When a regular Zn-O bond near the interface of amorphous HfO2 on amorphous InGaZn4O7 (0.2 Å into the amorphous HfO2 from interface 1, total charge 0, reaction: among the atoms of Zn-O + HF, a step that breaks Zn-O, Zn-O, Hf-O, Hf-F, Hf-O, Hf-O, Hf-F, Hf-O and O-H and forms Ga-O, Hf-O, Hf-O, Hf-O, Hf-F, Hf-F and O-H) is calculated with HISS + transition-state theory with a kT/h prefactor (remark: one path at one site in one model; a more direct path may be much lower; not checked against measurements), the log10 of the zero-point-corrected forward rate per second (at 125 °C) is -7.6, the log10 of the zero-point-corrected forward rate per second (at 400 °C) is 1.0, the log10 of the zero-point-corrected reverse rate per second (at 125 °C) is -4.2 and the log10 of the zero-point-corrected reverse rate per second (at 400 °C) is 3.0.